1. trigonal Rb₄SnPtBr₁₂ (P-3m1): SevenNet-0 (machine-learned potential) volume 37.3 Å³/atom
2. trigonal NbCrCN (P3m1), +2% equibiaxial strain in (11-20): DFT-PBEsol density of states within about 0.2 eV of the Fermi level 0.201 states/eV per atom, energy relative to the unstrained cell 16.14 meV/atom, mean in-plane stress, positive in tension 13.56 GPa
3. BiSbS₃, ultrathin sheet: HSE06@PBE (remark: doubtful) electron affinity 5.16 eV
4. cubic CaF₂ (Fm-3m): DFT-PBEsol lowest optical phonon at the zone centre (negative if imaginary) 249.0 cm⁻¹, mean electronic relative permittivity 2.324 [experiment: electronic permittivity = 2.045 (fluorite)]
5. Sc4AlN5 (C2/m): DFT-PBE (remark: doubtful: the gap is so narrow that the bands may be inverted) electron effective mass 0.26 m_e
6. AgCu2Al2 (R3m): SevenNet-l3i5 (machine-learned potential) elastic constant C44 33.16 GPa, Poisson's ratio (Hill average) 0.367, longitudinal speed of sound in a polycrystal 4.910 km/s, transverse speed of sound in a polycrystal 2.251 km/s, elastic Debye temperature 309.4 K
7. orthorhombic ordered Ta₀.₅Nb₀.₅Ru (Pmmm): MACE-MPA-0 (machine-learned potential) lowest optical phonon at the zone centre (negative if imaginary) 63.76 cm⁻¹
8. monoclinic ordered MoS₀.₂₅Te₁.₇₅ (Pm): rVV10 calculated band gap 0.49 eV